Q: What does r2SCAN meta-GGA give for Sr3BaCs4As4O12 in P3, trigonal?
A: The calculated band gap E_g is 3.65 eV.

Q: What does HSE06 hybrid DFT give for silver cadmium gallium telluride (Ag3Cd3Ga11Te20) in R3, rhombohedral?
A: The calculated band gap E_g is 1.92 eV.

Task: estimate the HSE06 hybrid DFT result for BaRbAsSe4 in Pnma, orthorhombic.
Answer: calculated band gap E_g 1.90 eV

Task: estimate the HSE06+D3 result for KCdGaAs2 in Pnma.
Answer: calculated band gap E_g 0.47 eV

Q: What does r2SCAN+rVV10 give for Lu2TeS2 in Immm, orthorhombic?
A: The calculated band gap E_g is 1.96 eV.

Q: What does HSE06 hybrid DFT give for ScAl7N8 in P3m1?
A: The calculated band gap E_g is 5.35 eV.

Q: What does HSE06 hybrid DFT give for SrTh2GeNb2O12 in C2/c, monoclinic?
A: The calculated band gap E_g is 5.40 eV.

Task: estimate the HSE06 hybrid DFT result for CuGe2O5 in Pnma.
Answer: calculated band gap E_g 4.35 eV

Q: What does HSE06 hybrid DFT give for CdRbCsSiSe4 in I222, orthorhombic?
A: The calculated band gap E_g is 3.32 eV.

Q: What does HSE06 hybrid DFT give for cadmium indium tin phosphide (CdIn3SnP5) in C2221, orthorhombic?
A: The calculated band gap E_g is 1.29 eV.

Task: estimate the HSE06 hybrid DFT result for the Rh-Zn-In compound RhZnIn2 in P42/mnm, tetragonal.
Answer: calculated band gap E_g 0.00 eV

Task: estimate the HSE06 hybrid DFT result for Au2SbAsTe2 in P21/c, monoclinic.
Answer: calculated band gap E_g 0.58 eV